Simulation summary

When PbZn4SeTe4 (R3m) (lattice fixed to that of CdZn4SeTe4) is calculated with r2SCANh, the calculated band gap is 1.35 eV.
When PoAl2S4 (I4/m) is calculated with rVV10+SOC, the Hill-averaged shear modulus G_H is 19.12 GPa, the Hill Young's modulus E_H is 45.26 GPa, the elastic tensor component C11 is 46.18 GPa, the elastic tensor component C12 is -0.57 GPa, the elastic tensor component C13 is 12.50 GPa and the elastic tensor component C33 is 93.36 GPa.
When ScAg2Al3 (P6/mmm) is calculated with PET-OMat-S (machine-learned potential), the elastic tensor component C44 is 48.52 GPa, the Poisson's ratio (Hill) is 0.266, the polycrystalline longitudinal sound velocity is 5.482 km/s, the transverse sound velocity v_t of the polycrystalline aggregate is 3.096 km/s and the Debye temperature from elastic constants is 389.2 K.
When Ba2CaH6 (Fm-3m) is calculated with PET-OMAD-S+D3(BJ) (machine-learned potential), the lowest zone-centre optic mode frequency (negative when imaginary) is -151.1 1/cm.
When H5NI2 (Imm2) is calculated with PET-MAD-S 1.6+D3(BJ) (machine-learned potential), the heat of formation is -0.43 eV per atom.
When TiTa3 (P4/mmm) is calculated with vdW-DF3-opt1, the volume per atom is 17.3 Å3/atom.
When Pt5Si (P-1) is calculated with N12, the electronic density of states near the Fermi level (within about 0.4 eV) is 0.843 states/eV per atom.
We ran DFT (r2SCAN) on Pd5In (P4/mmm) and found that its electronic density of states near the Fermi level (within about 0.2 eV) is 0.894 states/eV per atom, its isotropically averaged Drude plasma energy is 5.206 eV, its Drude plasma frequency for light polarized in the basal plane is 5.151 eV, its c-axis Drude plasma frequency is 5.315 eV, its product of resistivity and electron mean free path, averaged over directions is 9.190 10⁻¹⁶ Ω m² and its ρ_0λ within the basal plane is 8.567 10⁻¹⁶ Ω m².
We ran DFT (r2SCAN) on Mg4MnSe2Te3 (Imm2) (remark: not the ground state) and found that its highest spin magnetic moment among all atomic sites is 4.562 Bohr magnetons.
When Ti3GeO8 (P-4m2) is calculated with evGW0@r2SCAN, the calculated band gap is 6.93 eV.
When HgZn3SeTeS2 (Pmm2) is calculated with Stillinger-Weber (force field), the volume per atom is 23.9 Å3/atom.
We ran rev-vdW-DF2 on KAuS (Pnma) and found that its calculated lowest direct bandgap is 2.078 eV.
When Y2MoO6 (I-42m) is calculated with DFT (PBEsol) (remark: doubtful), the harmonic average of the effective mass of holes over crystal directions is 2.375 mₑ.
We ran rSCAN on Al5Bi2As2Sb (R3m) (remark: doubtful: the gap is so narrow that the bands may be inverted) and found that its harmonic average of the effective mass of holes over crystal directions is 0.122 mₑ.
When MgBe5S2Te4 (P3m1) (+3% uniaxial strain along [0001], other dimensions held) is calculated with CHGNet 0.3.0+D3(BJ) (machine-learned potential) (remark: without LO-TO splitting), the highest Γ-point phonon frequency is 585 1/cm.
We ran r2SCANh on zinc-blende GaN and found that its calculated band gap is 2.84 eV. As measured, it has a band gap of 3.3 eV (zincblende, 0 K).
We ran DD-r2SCANH on CsAgC2 (P4/mmm) and found that its calculated band gap is 4.68 eV.
When Ti2Ge2O7 (C2/m) is calculated with DFT (r2SCAN) (remark: doubtful: it relaxed to a cell whose proportions differ from the given one's by over 8%), the highest spin magnetic moment among all atomic sites is 0.805 Bohr magnetons.
When Th3As4 (R-3m) is calculated with optB86b-vdW, the volume per atom is 26.9 Å3/atom.
When Pd3Si2 (R-3m) ((0001) biaxial strain, ε = +1.2%) is calculated with hybrid DFT (HSE06) (remark: doubtful), the E_strained − E_unstrained is 2.874 meV per atom.
When Zr6BSi2 (P-62m) is calculated with DFT (r2SCAN), the heat of formation is -0.67 eV per atom.
When InGa5Sb6 (P3m1) is calculated with DFT (LDA), the calculated band gap is 0.00 eV.
When Co2Al2Ge (P-3m1) is calculated with hybrid DFT (HSE06) (remark: without LO-TO splitting), the highest Γ-point phonon frequency is 382 1/cm.
When Zn4SeS2Te (I-4) ((100) biaxial strain, ε = -1%) is calculated with hybrid DFT (HSE06), the calculated band gap is 2.56 eV.
When Cd2GaPN4 (Pmn21) is calculated with hybrid DFT (HSE06), the effective mass of electrons is 0.27 mₑ.
When W2TaSi6 (Fmmm) is calculated with DFT (PBEsol), the compression modulus is 218 GPa.
When TiNbGa6 (P4/mmm) is calculated with hybrid DFT (HSE06), the volume per atom is 15.6 Å3/atom.
We ran DFT (PBEsol) on BaLu2O4 (Cmcm) (remark: without LO-TO splitting) and found that its highest Γ-point phonon frequency is 590 1/cm.
When BaScCuTe3 (Cmcm) is calculated with DFT (r2SCAN), the volume per atom is 29.6 Å3/atom.
We ran PBE0 on BeZn3S4 (R3m) (uniaxial [1-100] strain of +2.4%) and found that its calculated band gap is 4.40 eV.
We ran PET-OMat-S (machine-learned potential) on Sr2Sn (Fm-3m) and found that its polycrystalline longitudinal sound velocity is 3.552 km/s, its transverse sound velocity v_t of the polycrystalline aggregate is 2.162 km/s and its Debye temperature from elastic constants is 202.7 K.
We ran DFT (PBEsol) on Ca2La2Ru (P4/mmm) and found that its electronic density of states near the Fermi level (within about 0.2 eV) is 0.947 states/eV per atom, its Hill-averaged shear modulus G_H is 17.56 GPa, its Hill Young's modulus E_H is 45.67 GPa, its elastic tensor component C11 is 70.58 GPa, its elastic tensor component C12 is 36.03 GPa and its elastic tensor component C13 is 19.59 GPa.